At the at 0 K, r2SCAN level, orthorhombic Ag2GeS3 in Cmc21 shows a largest clamped Pockels coefficient r of 4.90 pm/V, a largest clamped n³r of 98.1 pm/V and a clamped n³r over the permittivity along the field in the best direction of 9.84 pm/V.
According to at 0 K, r2SCAN, orthorhombic Ta2AlGaNa4O10 in Pmc21 has a largest clamped Pockels coefficient r of 27.37 pm/V, a largest clamped n³r over the permittivity along the field of 6.39 pm/V and a clamped n³r in the best direction of 189.5 pm/V.
According to at 0 K, the Pockels tensor, monoclinic RbTiO10N3 in P21/c has a largest clamped Pockels coefficient r of 0.00 pm/V, a clamped n³r over the permittivity along the field in the best direction of 0.00 pm/V and a largest clamped n³r of 0.00 pm/V.
At the at 0 K, r2SCAN level, orthorhombic VAl2LiN4 in Pmn21 shows a largest clamped Pockels coefficient r of 2.34 pm/V, a largest clamped n³r over the permittivity along the field of 2.58 pm/V and a clamped n³r in the best direction of 27.3 pm/V.
According to at 0 K, r2SCAN+rVV10, monoclinic VNaO3 in Cc has a largest clamped Pockels coefficient r of 65.29 pm/V, a largest clamped n³r of 798.6 pm/V and a clamped n³r over the permittivity along the field in the best direction of 22.90 pm/V.
According to at 0 K, r2SCAN, cubic Be4TeO7 in F-43m has a largest clamped Pockels coefficient r of 0.69 pm/V, a clamped n³r in the best direction of 3.9 pm/V and a largest clamped n³r over the permittivity along the field of 0.54 pm/V.
At the at 0 K, r2SCAN level, monoclinic K6Ta3Nb3O24B4 in Pm shows a largest clamped Pockels coefficient r of 32.79 pm/V, a largest clamped n³r over the permittivity along the field of 3.70 pm/V and a clamped n³r in the best direction of 273.9 pm/V.
At the at 0 K, r2SCAN+rVV10 level, monoclinic KB15N18 in Pm shows a largest clamped Pockels coefficient r of 4.44 pm/V, a largest clamped n³r of 34.8 pm/V and a clamped n³r over the permittivity along the field in the best direction of 6.23 pm/V.
At the at 0 K, r2SCAN+rVV10 level, rhombohedral RhGaSe3 in R3m shows a largest clamped Pockels coefficient r of 10.89 pm/V, a largest clamped n³r of 327.1 pm/V and a clamped n³r over the permittivity along the field in the best direction of 31.49 pm/V.
According to at 0 K, r2SCAN, trigonal Ba3Ti3O12B2 in P31m has a largest clamped Pockels coefficient r of 27.04 pm/V, a clamped n³r in the best direction of 258.3 pm/V and a largest clamped n³r over the permittivity along the field of 11.48 pm/V.
According to at 0 K, r2SCAN, tetragonal TaAlO4 in I41md has a largest clamped Pockels coefficient r of 10.73 pm/V, a clamped n³r in the best direction of 96.6 pm/V and a largest clamped n³r over the permittivity along the field of 3.56 pm/V.
According to at 0 K, the Pockels tensor, monoclinic P4O6Se in P21/c has a largest clamped Pockels coefficient r of 0.00 pm/V, a clamped n³r over the permittivity along the field in the best direction of 0.00 pm/V and a largest clamped n³r of 0.00 pm/V.